DFT results

DFT-r2SCAN run on Ag3In5 (Pmm2, no. 25) finished: density of states N(E) averaged over approximately EF ± 0.4 eV = 0.363 states/eV per atom
DFT-HSE06 run on scandium monoselenide (ScSe) (P6_3/mmc, no. 194), I replacing Se (site 1 of 2), 1 in 16 finished: density of states N(E) averaged over approximately EF ± 0.4 eV = 0.399 states/eV per atom